DFT results

bixbyite In2O3 [Ia-3, no. 206], nearest-neighbor Ti_In–O_i pair, charge -1, C1 symmetry, local vibrational mode: the highest of 4 by DFT-r2SCAN → tilt of the defect O atom's oscillation direction away from ⟨110⟩ 15 degrees
cubic Y2O3, nearest-neighbor Al_Y–N_O pair, charge +3, C1 symmetry, local vibrational mode: the 5th highest of 6 by DFT-r2SCAN → tilt of the defect N atom's oscillation direction away from ⟨110⟩ 14 degrees